crystal; space group; case; theory; energy relative to the unstrained cell [meV/atom]; mean in-plane stress, positive in tension [GPa]
Al5GaPAs5; No. 156; under biaxial strain of -1.2% in the (0001) plane; GFN1-xTB (tight binding); 2.908; -1.810